Calculated properties

According to PBEsol, Ni2 Rh1 Ta1 in I4/mmm has a Fermi velocity averaged over the Fermi surface of 2.232 10⁵ m/s, a G_VRH of 112.7 GPa, an isotropic Young's modulus in the Voigt–Reuss–Hill (VRH) scheme of 295.1 GPa, an elastic stiffness constant C11 of 361.0 GPa, an elastic stiffness constant C12 of 234.2 GPa and an elastic stiffness constant C13 of 193.5 GPa.
According to PET-MAD-S 1.6 (machine-learned potential), Nb1 V4 in R-3m has an elastic stiffness constant C44 of 34.84 GPa, a Poisson's ratio (Hill) of 0.419, a longitudinal sound velocity vl (polycrystalline) of 4.998 km s⁻¹, a S-wave velocity of the polycrystalline material of 1.861 km s⁻¹ and an elastic Debye temperature θD of 257.7 K.
According to PET-OMat-S (machine-learned potential), Cl2 Sr2 Te1 in P-3m1 has an elastic stiffness constant C44 of 22.12 GPa, a Poisson's ratio (Hill) of 0.303, a longitudinal sound velocity vl (polycrystalline) of 3.698 km s⁻¹, a S-wave velocity of the polycrystalline material of 1.966 km s⁻¹ and an elastic Debye temperature θD of 204.4 K.
At the optB88-vdW level, Ga1 La1 Zn1 in Ima2 shows an electronic DOS in a window of about ±0.2 eV centered on the Fermi energy of 0.477 states/eV per atom.